a-InGaZnO$_4$ at a low density of 5.24 g/cm³, O atom (bonded to 1 In and 2 Ga; 2.62 Å from the defect) at interstitial H (charge -1; as H on metal; nearest metals In at 1.9 Å, In at 2.1 Å, Ga at 3.1 Å, Zn at 3.3 Å and Zn at 3.5 Å) by DFT (r2SCAN) (remark: such values missed their lab check; a learned potential made the glass; usually not the lowest form at this charge) => NQCC C_Q for ¹⁷O 6.05 MHz, quadrupolar asymmetry parameter η$_Q$ 0.39
amorphous multicomponent oxide with In, Ga and Zn cations in a mole ratio of 2:1:1, O atom (bonded to 1 In, 1 Ga and 1 Zn at 1.82 to 2.18 Å), no defects, quench #3 by HSE06 on r2SCAN geometries (remark: such values missed their lab check; a learned potential made the glass; the sign means little, as η is near 1) => NQCC C_Q for ¹⁷O -3.78 MHz